Computed values

crystal	symmetry	case	method	remark	result
antiparallel bilayer ZrSe2 sliding from AbC AcB to AbC BaC stacking	-	biaxial strain ε = -2%, site order: bottom to top, uppercase = anion	r2SCAN+rVV10	this method missed its lab check	width of a shear domain wall (Frenkel-Kontorova model) 4.65 nm
Ir(111) bearing 1.0 terrace O per nm²	-	etch step *IrO2 + *O → IrO3(g) (the Ir is an adatom, and takes O from the terrace), lateral cell area of 1.02 nm²	rev-vdW-DF2//r2SCAN+rVV10	not checked against measurements; a higher saddle may lie on the way; the open-shell product is less sure	overall barrier (largest rise from any state to a later one, desorption included) 3.66 eV
fluorite-type CoSi2	Fm-3m	Ge on Si's site	DFT (PBEsol)	not checked against measurements	isotropic principal value of the elastic dipole (positive if it expands the crystal) 3.3 eV
SiI2N(C(CH3)(NCH3))(CH3) adsorbed on Ru/Si-terminated CsCl-type RuSi(110)	-	-	optB88-vdW//rev-vdW-DF2	the same calculation in rev-vdW-DF2 missed its lab check	formation energy (against CH4(g), NH3(g), SiH4(g), HI(g) and H2(g)) -0.22 eV